[WC] AgZnPS2O2 (C2): formation energy = -1.0 eV per atom
[DFT-r2SCAN] monoclinic V2WMoSi8 (P2/m), Ti atom occupying a vanadium lattice site (Ti_V) (site 2 of 2), substituted fraction x = 1/4: lattice constant a = 6.342 Å, lattice constant b = 3.178 Å, lattice constant c = 8.450 Å, mean distance from the doped site to its 10 nearest neighbours = 2.614 Å, change in volume per atom = 1.288 %
[DFT-PBEsol] cubic Y6In2N (111) surface (Fm-3m), thickness t = 22.1 Å: work function = 3.6 eV
[r2SCAN+rVV10] trigonal PtPd3Te8 (P-3m1), In atom occupying a Pd lattice site (In_Pd) (site 2 of 2), substituted fraction x = 1/9: density of states within about 0.4 eV of the Fermi level = 0.412 states/eV per atom
[DFT-HSE06] trigonal WMo2CrN4 (P3m1), Sn atom occupying a Cr lattice site (Sn_Cr) (site 1 of 2), with 25% tin: net spin moment of the cell = 6.654 μB, largest spin moment on one atom = 2.565 μB
[DFT-HSE06] trigonal BaLaPd2P2 (11-20) surface (P-3m1), thickness t = 8.4 Å (remark: doubtful): density of states within about 0.2 eV of the Fermi level = 0.417 states/eV per atom
[DFT-r2SCAN] monoclinic Al8PAs5Sb2 (Pm), neutral Al self-interstitial (Al_i), periodic cell with 48 atoms: largest shift of a host atom = 0.194 Å
[GFN1-xTB (tight binding)] tetragonal SnSi4CGe4 (I-4m2): density of states within about 0.4 eV of the Fermi level = 0.112 states/eV per atom
[optB88-vdW] orthorhombic SnPbGe4Si10 (Amm2): formation energy = 0.1 eV per atom
[TPSS] rhombohedral Al2PAs (R3m), neutral As vacancy (V_As) (site 4 of 4), 48-atom simulation cell, with respect to the elemental phases (remark: doubtful: it includes the strain energy of another functional's geometry): formation energy = 4.0 eV
[DFT-r2SCAN] tetragonal Ta2CrPd9 (P4/mmm), neutral Pd vacancy (V_Pd) (site 2 of 4), periodic cell with 24 atoms: density of states within about 0.4 eV of the Fermi level = 0.480 states/eV per atom, spin polarisation near the Fermi level = 32.49 %, net spin moment of the cell = 8.543 μB, largest spin moment on one atom = 3.833 μB
[DFT-r2SCAN] Cd2ZnO3 (Imm2): formation energy = -1.3 eV per atom
[DFT-r2SCAN] orthorhombic Ga5Al2As7 (Imm2), neutral Al vacancy (V_Al), periodic cell with 28 atoms (remark: doubtful: the moment doesn't fit the electron count, so bands are partly filled on this k-mesh): net spin moment of the cell = 0.832 μB, largest spin moment on one atom = 0.199 μB
[SevenNet-l3i5 (machine-learned potential)] CaAlSiO4F (C2/c): bulk modulus = 116 GPa
[DFT-PBEsol] monoclinic ScOF (P21/c): calculated band gap = 4.5 eV
[r2SCAN+rVV10] rhombohedral AuCoO2 (10-10) surface (R-3m), thickness t = 8.3 Å: magnetic moment = 0.3 μB per atom
[HISS] monoclinic Fe4ZnGa (110) surface (C2/m), thickness t = 14.0 Å (remark: doubtful: the result may have an error that comes from the set-up or the analysis): largest spin moment on one atom = 3.046 μB
[PET-OMat-S (machine-learned potential)] monoclinic Ti2CuAl (001) surface (P21/m), thickness t = 15.0 Å: surface energy = 2.1 J/m²
[DFT-r2SCAN] cubic Sc4C3 (I-43d): formation energy = -0.7 eV per atom
[DFT-HSE06] orthorhombic SrGa2B2O7 (Cmcm), N atom occupying an O lattice site (N_O) (site 4 of 4), with 3.57% nitrogen: calculated widest gap near the Fermi level = 2.545 eV, calculated gap between filled and empty levels = 2.545 eV, net spin moment of the cell = 1 μB, largest spin moment on one atom = 0.492 μB
[DFT-PBEsol] Sc3Hf2ZrN6 (C2/m), (010) surface, 14.3 Å film: work function = 2.7 eV
[r2SCAN+rVV10] hexagonal Pt2B (P63/mmc), Hf atom occupying a Pt lattice site (Hf_Pt), with 25% hafnium: density of states within about 0.4 eV of the Fermi level = 0.569 states/eV per atom
[BEEF-vdW] orthorhombic Ti2WMoTe8 (Pmm2), Ta atom occupying a Mo lattice site (Ta_Mo), substituted fraction x = 1/4: density of states within about 0.4 eV of the Fermi level = 0.734 states/eV per atom
[r2SCAN+D3(BJ)] rhombohedral YBr3 (R-3), nanosheet, layer count 3: mean distance to the nearest neighbour = 2.797 Å, height between the outermost atoms = 15.92 Å, mean spacing of the layers = 6.365 Å